1. the reaction MoCp2Cl2* + Al(CH3)2* → MoCp2Cl* + Al(CH3)2Cl* on Mo(110): r²SCAN+rVV10//rev-vdW-DF2 (remark: this method puts whole depositions too far uphill) reaction energy E<sub>rxn</sub>, non-interacting separate adsorbates -3.05 eV